formula & symmetry & case & theory & remark & electron effective mass [electron masses] \\
\hline
ScZrNO2 & I212121 & - & PBEsol & - & 0.55 \\
orthorhombic Ag₂PbGeO₄ & I222, No. 23 & at 4 GPa & r2SCAN & - & 0.72 \\
Cs2NaScCl6 double perovskite & Fm-3m & +2% biaxial strain in the (001) plane & r2SCAN & doubtful: the result may have an error that comes from the set-up or the analysis & 3.54 \\
tetragonal TiGeO₄ & P-4m2, No. 115 & - & r2SCAN & - & 0.40 \\
NaHgS & C2/m & - & r2SCAN & - & 0.44 \\
rhombohedral BiYMg₂O₆ & R3, No. 146 & - & rSCAN & - & 0.54 \\
cubic HgCaKSb & P-43m, No. 215 & on the lattice of KBaHgSb & PBEsol & - & 0.46 \\
rhombohedral Ca₂NCl & R-3m, No. 166 & +1.5% shear strain between [1-100] and [11-20] & LDA & doubtful & 0.55 \\